| Compound | Symmetry | System | Functional | Remark | Result |
|---|---|---|---|---|---|
| Ti2CuAg3 | P-6m2 | +0.75% biaxial strain in the (11-20) plane | LDA (VWN) | - | mean density of states in a window of roughly ±0.2 eV centred on EF 0.785 states/eV per atom |
| LaCo₅Al₂ | I4/mmm | - | DFT (LDA) | - | mean density of states in a window of roughly ±0.2 eV centred on EF 1.121 states/eV per atom; spin polarisation near the Fermi level -45.29 %; largest on-site spin moment 1.089 Bohr magnetons |
| Ba₂CdSbO₆ | Fm3̄m | - | vdW-DF2 | - | mean density of states in a window of roughly ±0.2 eV centred on EF 1.052 states/eV per atom; isotropic shear modulus μ (Hill approximation) 42.49 GPa; E_Hill 110.5 GPa; c11 156.2 GPa; c12 60.25 GPa; c44 39.17 GPa |
| Sc₂AgIn | P4/mmm | at 1 GPa | DFT-HSE06 | - | mean density of states in a window of roughly ±0.2 eV centred on EF 0.425 states/eV per atom; average vF 5.269 10⁵ m/s |
| HfZr₃P₄ | Pm3̄m | - | r2SCAN-L | - | mean density of states in a window of roughly ±0.2 eV centred on EF 0.425 states/eV per atom |
| LuScZnIn | I4/mmm | +3% biaxial strain in the (110) plane, other dimensions held | SG4 | - | mean density of states in a window of roughly ±0.2 eV centred on EF 0.740 states/eV per atom; strain energy per atom 16.83 meV atom⁻¹; half-trace of the in-plane stress tensor (compression negative) 4.168 GPa |
| TaW₄Mo | Cmm2 | - | SCAN | - | mean density of states in a window of roughly ±0.2 eV centred on EF 0.398 states/eV per atom |
| SnGe | R3̄m | +1% biaxial strain in the (0001) plane | DFT-r2SCAN | - | mean density of states in a window of roughly ±0.2 eV centred on EF 0.141 states/eV per atom; strain energy per atom 1.598 meV atom⁻¹; half-trace of the in-plane stress tensor (compression negative) 0.990 GPa |
| LaAlGe | P6/mmm | - | BLYP | - | mean density of states in a window of roughly ±0.2 eV centred on EF 0.350 states/eV per atom |
| ScSe | P6̄m2 | - | DFT-r2SCAN | - | mean density of states in a window of roughly ±0.2 eV centred on EF 1.381 states/eV per atom; average vF 2.289 10⁵ m/s; direction-averaged ωp 3.692 eV; intraband plasma frequency ωp (E ∥ ab) 3.834 eV; ωp ∥ c 3.391 eV; mean ρ0 × λ over crystal directions 10.54 10⁻¹⁶ Ω m² |
| SrZn₂GaSi | I4mm | +2.4% uniaxial strain along [100] | DFT-r2SCAN | - | mean density of states in a window of roughly ±0.2 eV centred on EF 0.243 states/eV per atom; strain energy per atom 3.580 meV atom⁻¹; uniaxial stress σ (positive in tension) 2.544 GPa |
| HfV₃N₄ | Pmm2 | on the lattice of HfNb3N4 | DFT-r2SCAN | doubtful | mean density of states in a window of roughly ±0.2 eV centred on EF 0.458 states/eV per atom; spin polarisation near the Fermi level 18.75 %; largest on-site spin moment 1.592 Bohr magnetons |